Computed values

Pd8Ge (I4/mmm) by DFT (LDA) → volume 14.1 A^3/atom
monoclinic IrAlCl6 (iridium aluminum chloride) (#12) by r²SCAN+rVV10 → volume 22.0 A^3/atom